Calculated properties

DFT-PBEsol run on Fe2Al3Ga (C2), +0.5% biaxial strain in the (001) plane finished: E(ε) − E(0) = 0.621 meV per atom, half-trace of the in-plane stress tensor (compression negative) = 1.567 GPa
PBEsol+SOC run on IrPt₂Fe (Pmmm, orthorhombic) (remark: not the ground state) finished: electronic density of states near the Fermi level (within about 0.2 eV) = 1.238 states/eV per atom, maximum local spin moment = 2.863 μ_B, largest orbital moment magnitude on any atom = 0.046 μ_B
DFT-PBEsol run on ZrV₃C₂N₂ (Pmmm, orthorhombic) finished: wavenumber of the lowest-lying optical phonon at the Brillouin zone centre (negative if imaginary) = -62.22 cm-1
DFT-r2SCAN run on Ti₃W₃Au₂ (R32, rhombohedral) finished: mean atomic volume = 16.1 A^3/atom
DFT-PBEsol run on YAgTe₂ (P2₁2₁2₁, orthorhombic) finished: calculated band gap = 0.50 eV
BEEF-vdW run on Cu7Ge (Fm-3m) finished: calculated band gap = 0.00 eV
DFT-PBEsol run on Sr4SSe3 (Cmmm) (remark: without LO-TO splitting) finished: maximum zone-center phonon frequency (no LO-TO splitting) = 194 cm-1
DFT-PBEsol run on RbLi₂CuSe₂ (I4mm, tetragonal) finished: mean atomic volume = 24.2 A^3/atom
r²SCAN-L run on Sc₂Pd₂AgAu (Amm2, orthorhombic) finished: mean atomic volume = 17.9 A^3/atom
DSH run on NaLiZnSe₂ (P3m1, trigonal) finished: calculated lowest direct bandgap = 2.827 eV
DFT (LDA) run on LiBaInBi₂ (I4̄m2, tetragonal) finished: mean atomic volume = 30.2 A^3/atom
r²SCAN+rVV10 run on MgCd₃Se₄ (P4̄3m, cubic) finished: calculated band gap = 1.54 eV
GAM run on 3R-MoSSe (R3m, rhombohedral), -1.5% biaxial strain in the (0001) plane finished: calculated lowest direct bandgap = 1.715 eV
DFT-HSE06 run on ScAl3N4 (R3m) finished: calculated lowest direct bandgap = 4.461 eV
PET-OMAD-S (machine-learned potential) run on ZrTaN2 (P-3m1) finished: mean atomic volume = 11.4 A^3/atom
DFT-HSE06 run on BaSrAsSbO6 (Cm) finished: calculated lowest direct bandgap = 2.818 eV
OFR2 run on ZrNi2Si2 (I4/mmm) finished: electronic density of states near the Fermi level (within about 0.2 eV) = 0.580 states/eV per atom
vdW-DF2 run on VSi₂ (Fddd, orthorhombic) (remark: without LO-TO splitting) finished: maximum zone-center phonon frequency (no LO-TO splitting) = 433 cm-1
DFT-r2SCAN run on In2GaAlSb4 (Pmm2) finished: calculated lowest direct bandgap = 0.420 eV
DFT-HSE06 run on HfPdCu (P4/nmm, tetragonal) finished: mean atomic volume = 16.2 A^3/atom
DFT-r2SCAN run on InGaN₂ (R3m, rhombohedral) finished: density = 6.558 g/cm3, average nearest-neighbor distance = 2.010 Å, a-axis length = 3.353 Å, unit-cell edge length c = 33.17 Å, average distance from the N site to its 4 nearest neighbors = 2.062 Å
evGW@r²SCAN run on Mn₂GeS₄ (I4̄2m, tetragonal) finished: calculated lowest direct bandgap = 3.749 eV
DFT-PBEsol run on TiAuAl₂ (P4/mmm, tetragonal) finished: calculated band gap = 0.00 eV
evGW0@r²SCAN run on K2ZnO2 (Ibam) finished: calculated lowest direct bandgap = 4.402 eV